1. the (22-45)[1-100] symmetric tilt grain boundary in hcp Ru: PBEsol + Landauer transport (remark: the same calculation in r2SCAN missed its lab check) AR 0.602 fΩ m², average electron reflection coefficient 50.7 %, Landauer–Büttiker conductance per unit area 0.8430 ×10¹⁵ S/m²
2. Rh/N/Rh sandwich with fcc (001) leads and an N coverage of 6.9 atoms/nm², listed from the bottom up, close-packed rows parallel: r2SCAN + Landauer transport (remark: this method missed its lab check on sharp joins of pure metals; an idealized interface; it has moments that may be an artifact) AR 0.503 fΩ m², average electron reflection coefficient 54.4 %, Landauer–Büttiker conductance per unit area 1.080 ×10¹⁵ S/m²
3. Σ29 (423)[11-2] symmetric tilt grain boundary in L12 Al3Sc: LAK + Landauer transport (remark: the same calculation in r2SCAN missed its lab check on pure metals' clean boundaries) AR 2.00 fΩ m², average electron reflection coefficient 52.7 %, Landauer–Büttiker conductance per unit area 0.2640 ×10¹⁵ S/m²
4. bcc W(110)/F (7 atoms/nm²)/bcc W(110) interface, listed from the bottom up, close-packed rows parallel: PBEsol + Landauer transport (remark: the same calculation in r2SCAN missed its lab check on sharp joins of pure metals; an idealized interface) AR 1.08 fΩ m², average electron reflection coefficient 49.1 %, Landauer–Büttiker conductance per unit area 0.4530 ×10¹⁵ S/m²
5. (21-34) twin boundary in hexagonal close-packed titanium: PBEsol + Landauer transport (remark: the same calculation in r2SCAN missed its lab check; its magnetic state is unsure) AR 1.97 fΩ m², average electron reflection coefficient 56.4 %, Landauer–Büttiker conductance per unit area 0.2868 ×10¹⁵ S/m²
6. Rh2Si-terminated MnP-type RhSi(101) / 7.7 O atoms per nm² / Rh2Si-terminated MnP-type RhSi(101) junction, listed from the bottom up, close-packed rows parallel, the two leads twinned: PBEsol + Landauer transport (remark: the same calculation in r2SCAN missed its lab check on sharp joins of pure metals; an idealized interface; may not be converged; sensitive to the cell, as the crystal has few channels; a lower structure may exist) AR 14.0 fΩ m², average electron reflection coefficient 71.7 %, Landauer–Büttiker conductance per unit area 0.05125 ×10¹⁵ S/m²
7. Σ37 (750)[001] symmetric tilt grain boundary in fcc Cu: r2SCAN + Landauer transport (remark: this method missed its lab check) AR 0.0943 fΩ m², average electron reflection coefficient 9.92 %, Landauer–Büttiker conductance per unit area 1.053 ×10¹⁵ S/m²
8. Σ19 (116)[1-10] symmetric tilt grain boundary in rock-salt TiN: LAK + Landauer transport (remark: the same calculation in r2SCAN missed its lab check on pure metals' clean boundaries) AR 2.15 fΩ m², average electron reflection coefficient 71.6 %, Landauer–Büttiker conductance per unit area 0.3333 ×10¹⁵ S/m²